Simulation summary

r2SCAN, over all directions gives PrBi$_{2}$O$_{4}$Cl in P4/mmm an electron effective mass m* of 0.29 mₑ. DFT (r2SCAN) gives strontium selenite in P2$_{1}$/m an electron effective mass m* of 1.82 mₑ. HSE06 with spin-orbit coupling where it matters, over all directions predicts that SrMg$_{2}$Sb$_{2}$ in P$\bar{3}$m1 (carriers: electrons) has an electron effective mass m* of 0.31 mₑ. r2SCAN+rVV10, without spin-orbit coupling, over all directions gives BaGaAlSe$_{4}$ in P4/nbm an electron effective mass m* of 0.34 mₑ. r2SCAN, without spin-orbit coupling, over all directions predicts that Cs$_{2}$SiS$_{3}$ in C2/m has an electron effective mass m* of 1.48 mₑ. HSE06 with spin-orbit coupling where it matters, over all directions gives ZnBeO$_{2}$ in I$\bar{4}$2d an electron effective mass m* of 0.40 mₑ. HSE06 with spin-orbit coupling where it matters, over all directions predicts that Er2Ge2O7 in Fd-3m (remark: without spin-orbit coupling) has an electron effective mass m* of 0.34 mₑ. HSE06 with spin-orbit coupling where it matters, over all directions gives delafossite silver indium oxide an electron effective mass m* of 0.33 mₑ. r2SCAN+rVV10 gives Y$_{3}$CoO$_{6}$ in R$\bar{3}$ an electron effective mass m* of 6.78 mₑ. HSE06 with spin-orbit coupling where it matters, over all directions gives ZrTaN$_{3}$ in Pnma (carriers: electrons) an electron effective mass m* of 0.77 mₑ. HSE06 with spin-orbit coupling where it matters, over all directions predicts that wurtzite beryllium oxide has an electron effective mass m* of 0.59 mₑ. r2SCAN+rVV10 gives double perovskite Ba$_{2}$YBiO$_{6}$ an electron effective mass m* of 0.51 mₑ. r2SCAN+rVV10 gives Mg$_{5}$CdO$_{6}$ in C2/m an electron effective mass m* of 0.35 mₑ. HSE06 with spin-orbit coupling where it matters, over all directions predicts that weberite-type Ho$_{3}$TaO$_{7}$ (remark: without spin-orbit coupling) has an electron effective mass m* of 1.45 mₑ. r2SCAN+rVV10, without spin-orbit coupling, over all directions gives RbNd2AgS4 in Cmcm an electron effective mass m* of 0.76 mₑ. r2SCAN+rVV10 predicts that Dy$_{3}$NSe$_{3}$ in Pnma has an electron effective mass m* of 0.47 mₑ. r2SCAN+rVV10, without spin-orbit coupling, over all directions predicts that CaZnSe2 in P-4m2 has an electron effective mass m* of 0.22 mₑ. HSE06 with spin-orbit coupling where it matters, over all directions gives Y$_{6}$UO$_{12}$ in R$\bar{3}$ (remark: or more) an electron effective mass m* of 50.00 mₑ. r2SCAN+rVV10 predicts that LiNbO3-type ZnSnO3 in R3c has an electron effective mass m* of 0.23 mₑ. r2SCAN+rVV10 gives TlGaF$_{6}$ in R$\bar{3}$ an electron effective mass m* of 0.57 mₑ. r2SCAN, over all directions predicts that PbPo in Fm-3m has an electron effective mass m* of 0.12 mₑ. r2SCAN+rVV10 predicts that cubic perovskite SZO has an electron effective mass m* of 0.54 mₑ. r2SCAN+rVV10 predicts that TiSn2O4 in P42/mbc has an electron effective mass m* of 2.04 mₑ. r2SCAN+rVV10 predicts that ZrSnO$_{4}$ in P2/c has an electron effective mass m* of 0.89 mₑ.